crystal  symmetry  functional  result
Al2AuPt3Mg4  C2  r2SCAN  computed VBM–CBM gap 0.00 eV
In4HfO8  C2/m  r2SCAN+D3(BJ)  electron effective mass m* 0.29 m_0